DFT results

formula & space group & system & theory & remark & result \\
\hline
monoclinic LiCuAg₆O₄ & No. 5 & -2% biaxial strain in the (010) plane & MACE-MPA-0+D3(BJ) (machine-learned potential) & doubtful & energy difference ΔE with respect to the unstrained lattice 3.259 meV atom⁻¹; mean biaxial stress (tension positive) -1.845 GPa \\
orthorhombic GeIn₂S₂Te₂ & No. 44 & - & MACE-MPA-0 (machine-learned potential) & - & atomic volume 27.0 Å³ per atom \\